Simulation summary

Task: estimate the DFT (PBEsol) result for the band of the N-C stretch of CH3 bonded to N (one mode per cell) at the reacting site after the step O-HfCl3* + MeNH2 → O-HfCl2(NHMe)* + HCl (earlier: HfCl4 binds at O-H and loses Cl as HCl) on α-cristobalite SiO2(101) with 4.9 single silanols per nm² (1.6 nm² cell) (remark: not checked against measurements; another conformer than in r2SCAN+rVV10; the product may have lower forms).
Answer: out-of-plane IR intensity per cell 10 km/mol